{"compound": "LuWO4Cl", "space_group": "No. 129", "system": "(001)-oriented surface", "method": "r²SCAN", "specific surface energy [J m-2]": 0.31}
{"compound": "ordered Ta0.5Nb0.5", "space_group": "No. 65", "system": "(111)-oriented surface", "method": "r²SCAN", "specific surface energy [J m-2]": 2.54}
{"compound": "orthorhombic In2Mo3O12", "method": "r²SCAN", "volumetric mass density [g/cm3]": 3.74, "decomposition energy ΔE_d (compound minus competing phases) [meV atom⁻¹]": -38, "E_coh [eV/atom]": 5.32}
{"compound": "KSr7Ir4Ta4O24", "space_group": "No. 2", "method": "r²SCAN", "formation energy [eV/atom]": -2.61}